[N12] Ti4AgAu5 in Cmmm (remark: doubtful: it includes the strain energy of another functional's geometry): energy relative to the composition-weighted average of Ti2Au3 and Ti2Ag3 in their I4/mmm forms = -9.855 meV atom⁻¹